Calculated properties

formula	symmetry	functional	remark	enthalpy of mixing ΔH_mix from the I4/mmm end members Pb₂SnSSe₂ and Pb₂SnSTe₂ [meV per atom]
SnPb₂STeSe	Cmcm, #63	LAK	doubtful: it includes the strain energy of another functional's geometry	7.282
Pb4Sn2S2Te3Se	Amm2	DFT-PBEsol	doubtful: the cell and its end members may not have kept one structure	10.05
Pb4Sn2S2TeSe3	Amm2	DFT (r2SCAN)	doubtful: the cell and its end members may not have kept one structure	7.369